Simulation summary

| crystal | symmetry | case | functional | remark | result |
|---|---|---|---|---|---|
| Ga5N2Sb3 | R3m | - | HISS | - | density of states within about 0.2 eV of the Fermi level 0.094 states/eV per atom |
| Al1 Mg3 | Pm-3m | - | HSE06 | - | density of states within about 0.2 eV of the Fermi level 0.358 states/eV per atom |
| Ag2 Ga1 S4 Sr1 | I-42m | - | HSE06 | - | density of states within about 0.2 eV of the Fermi level 0.313 states/eV per atom |
| Co1 Mn8 | I4/mmm | - | LDA | not the ground state; doubtful | density of states within about 0.2 eV of the Fermi level 1.596 states/eV per atom |
| SrSn2Sb2 | R-3m | on the lattice of SrAl2Sb2 | OFR2 | - | density of states within about 0.2 eV of the Fermi level 0.321 states/eV per atom |
| TiWSSe3 | P3m1 | - | SCAN | - | density of states within about 0.2 eV of the Fermi level 0.270 states/eV per atom |
| Pd1 Si1 Te1 | F-43m | on the lattice of PdGeTe | AM05 | - | density of states within about 0.2 eV of the Fermi level 0.232 states/eV per atom; mean Fermi velocity 4.792 10⁵ m/s |
| Ir1 Mo3 Pt2 | P4/mmm | - | rev-vdW-DF2 | - | density of states within about 0.2 eV of the Fermi level 0.826 states/eV per atom |
| Ca2HfZrSbP3 | Pm | - | PBEsol | - | density of states within about 0.2 eV of the Fermi level 0.197 states/eV per atom |
| Al1 Ni1 Zn1 Zr1 | P-3m1 | - | HSE06 | - | density of states within about 0.2 eV of the Fermi level 0.361 states/eV per atom; shear modulus (Hill average) 67.24 GPa; Young's modulus (Hill average) 170.9 GPa; elastic constant C11 228.2 GPa; elastic constant C12 78.32 GPa; elastic constant C13 73.49 GPa |
| Al2 In3 Ta3 | P-62m | - | optB88-vdW | - | density of states within about 0.2 eV of the Fermi level 0.518 states/eV per atom |
| Mo6 Nb1 Ti1 | P4/mmm | - | PBEsol | - | density of states within about 0.2 eV of the Fermi level 0.597 states/eV per atom; shear modulus (Hill average) 101.3 GPa; Young's modulus (Hill average) 267.4 GPa; elastic constant C11 374.1 GPa; elastic constant C12 209.6 GPa; elastic constant C13 155.3 GPa |